DFT results

Ca5B3O9F [Cm, no. 8] was studied in r2SCAN+rVV10, where its cohesive energy equals 6.41 eV/atom. Within diffusion Monte Carlo, orthorhombic barium bromide [Pnma, no. 62] (r2SCAN+rVV10 optimized structure) is found to have a cohesive energy of 4.22 eV/atom. Measurements on it find a cohesive energy of 275.8 kcal/mol. Within r2SCAN, RbAuCl4 [C2/c] is found to have a cohesive energy of 2.70 eV/atom. Within r2SCAN, β-tungsten oxide (W10O29) is found to have a cohesive energy of 6.46 eV/atom. RbH2PO4 (rubidium dihydrogen phosphate) [I-42d, no. 122] was studied in r2SCAN, where its cohesive energy equals 4.47 eV/atom. MnIrSn [F-43m] was studied in r2SCAN, where its cohesive energy equals 4.87 eV/atom. Within r2SCAN+rVV10, Ta2K3AsS11 [Cc, no. 9] is found to have a cohesive energy of 4.30 eV/atom. Hg3AsS4Br [P63mc] was studied in r2SCAN, where its cohesive energy equals 2.22 eV/atom. Within r2SCAN+rVV10, In2Ba2Se5 [Pbca, no. 61] is found to have a cohesive energy of 4.10 eV/atom. L12 Fe3Pt [Pm-3m] was studied in r2SCAN, where its cohesive energy equals 5.06 eV/atom. CrCl2 (chromium(II) chloride) [Pnnm, no. 58] was studied in r2SCAN, where its cohesive energy equals 3.41 eV/atom. Experiment gives it a cohesive energy of 3.58 eV per atom (heats of formation). Na2ZnGe2Se6 [I4/mcm] was studied in r2SCAN+rVV10, where its cohesive energy equals 3.29 eV/atom.